{"formula": "[Ba(NO₃)(H₂O)₈]⁺(aq)", "case": "capped square antiprismatic, singlet, ligand bound by 1 O; ligand, in any protonation state: nitrate", "xc": "B3LYP-D4/C-PCM with no outer waters", "bond length from Ba to the ligand's O [Å]": 2.890, "shortest bond length from Ba to water [Å]": 2.826, "longest bond length from Ba to water [Å]": 2.871}